Interstitial As in 3C-SiC in F-43m (charge +1, 2 unpaired electrons, no free-carrier scattering) was studied in HSE06 (partly with r²SCAN force constants) + T-matrix and Boltzmann transport (remark: the same calculation in r2SCAN missed its lab check on dopants that give free carriers; the defect's scattering is probably a little low; leaves out scattering by the defect's spin or reorientation; may not be converged in the phonon mesh; rough, as it's largely extrapolated to long waves; rough, as a distortion around the defect is nearly unstable), where its lattice thermal conductivity at 300 K (1e21 defects/cm³) equals 47.1 W/(m K).